We ran RPBE on P diffusion along the (10-13)[1-210] symmetric tilt grain boundary in hcp Ru (remark: the same calculation in r2SCAN missed its lab check) and found that its segregation energy from its most stable site in bulk Ru (negative if bound) is -1.03 eV.